Calculations on the insertion reaction TaF₅ + SiH₂ → Ta(SiH₂F)F₄ in the gas phase with ωB97X-D3(BJ) yield a Hirshfeld partial charge on Ta in the reaction product of 0.84 e and a Hirshfeld partial charge on Si in the reaction product of 0.30 e. With RPBE on rescaled r2SCAN geometries, we obtain for a self-supporting film (orientation (100), thickness 1.75 nm) of W (wolfram) (Im3̄m) (11 ML, T = 300 K, I ∥ [001]) (remark: not checked against measurements) a width-normalized ballistic conductance of 15.9 G₀/nm, a ballistic conductance per unit cross-sectional area of 0.699 ×10¹⁵ S/m², a ballistic conductance per area normalized to the bulk value of 0.776 and a CRTA conductivity divided by the bulk value at identical τ of 0.386. Calculations on the gas-phase reaction SiI3N(C(CH3)(NCH(CH3)2))(CH(CH3)2) → CH3CH(CH3)NC(CH3)NC(CH3)CH3 + SiHI3 with r2SCAN-D4//PBE0-D3(BJ) (remark: not checked against measurements) yield a reaction enthalpy at 298 K of 160.0 kJ mol⁻¹. With rev-vdW-DF2//r2SCAN+rVV10, we obtain for the reaction MoCl5 → MoCl4* + Cl* at a full inhibitor layer of butanethiol (bound by BuSH → C4H9S* + ½ H2; 6.1 per nm²), less one molecule per cell, on bare Cu(111) (1.48 nm² cell) (remark: not checked against measurements; includes a rearrangement of the surface; the inhibitors move aside, over an unknown barrier) an E(adsorbed products) − E(separated reactants) of -1.39 eV. With ωB97M-V/C-PCM//B3LYP-D4, we obtain for the aqueous cleavage of the Ge-Si bond of Ge(SiH3)F2-SiH3 (a cluster model of SiGe) by water (3 further explicit waters, in pure water, direct path with no adduct) (remark: this method missed its lab check) a ΔG of the reactant complex vs. separated reactants (25 °C) of 7.7 kJ mol⁻¹, a relative free energy of the first TS at 25 °C (Ge–O formation, Ge–Si rupture and H transfer, separated reactants taken as zero) of 172.1 kJ mol⁻¹, a Gibbs energy with respect to the infinitely separated reactants of the intermediate with the bond cleaved and a new group attached to the centre at 25 °C of 168.6 kJ mol⁻¹, a Gibbs free energy change from the isolated reactants to the second transition state (involving 2 H transfers) at 25 °C of 171.8 kJ mol⁻¹ and a free energy of the product complex with respect to the isolated reactants at 25 °C of -5.6 kJ mol⁻¹. Calculations on the gas-phase electron–WBr₆ collision process yielding the WBr₅⁺ fragment ion, a neutral Br atom and 2 free electrons with ωB97M-V//ωB97X-D3(BJ) (remark: not checked against measurements) yield a thermochemical onset at 0 K of 9.52 eV. With DD-RSH-CAM, we obtain for a substitutional Ca impurity at the Si site in 3C-carborundum (F4̄3m) a d_NN(Ca–C) at q = +2 of 2.27 Å, a Ca displacement from the ideal lattice site, charge state +2 of 0.01 Å, a d_NN(Ca–C) at q = +1 of 2.25 Å, a Ca displacement from the ideal lattice site, charge state +1 of 0.01 Å, a d_NN(Ca–C) at q = 0 of 2.24 Å and a Ca displacement from the ideal lattice site, charge state 0 of 0.18 Å. Calculations on the gas-phase transition state en route from WOF₄ and HCl to the addition product W(OH)ClF₄ (singlet reaction channel) with ωB97X-D3(BJ) yield an absolute frequency of the imaginary mode of 1176 cm^-1 and a Hirshfeld charge of the first reactant fragment of -0.06 e. Calculations on Ti(HN(CH₃)₂)(NH)* → Ti(NH)* + HN(CH₃)₂* on the N/Ti-terminated TiN(100) surface with optB88-vdW//rev-vdW-DF2 (remark: this method puts whole depositions too far uphill) yield an energy change of the surface reaction, each species adsorbed on its own of 0.42 eV. With ωB97M-V//ωB97X-D3(BJ), we obtain for the reaction RuOCl₃⁺(g) → RuCl₃(g) + O⁺(g) (remark: not checked against measurements) a ΔE_diss(0 K) of 7.67 eV. With scalar-relativistic r2SCAN, we obtain for a single gas-phase pair of neutral Cr and Rb atoms (lowest unrestricted SCF solution located) an excess of α over β electrons at an interatomic distance of 1.2 Å of 3, an excess of α over β electrons at an interatomic distance of 1.3 Å of 3, an excess of α over β electrons at an interatomic distance of 1.4 Å of 3, an excess of α over β electrons at an interatomic distance of 1.5 Å of 5, an excess of α over β electrons at an interatomic distance of 1.6 Å of 5 and an excess of α over β electrons at an interatomic distance of 1.8 Å of 5. With transition-state theory on r2SCAN+rVV10, we obtain for the reaction [CH3O3S]* + Hf(NMe2)4 → NMe2* + [CH3O3S]Hf(NMe2)3* (Hf(NMe2)4 = tetrakis(dimethylamido)hafnium) at a full inhibitor layer of methanesulfonic acid (bound by MeSO3H → CH3SO3* + ½ H2; 5.7 per nm²) on bare Ru(0001) (1.57 nm² cell, gas at 10 Pa) (remark: not checked against measurements; a surface atom is drawn up, over an unknown barrier; from a constrained structure, not a true saddle; includes a rearrangement of the surface; the final products' energy is unknown; with estimated vibrations) a log10 of the site-normalized net reaction rate in s⁻¹ at 150 °C, with competing channels neglected of -62.6, a log10 of the site-normalized net reaction rate in s⁻¹ at 250 °C, with competing channels neglected of -52.0 and a log10 of the site-normalized net reaction rate in s⁻¹ at 350 °C, with competing channels neglected of -44.7.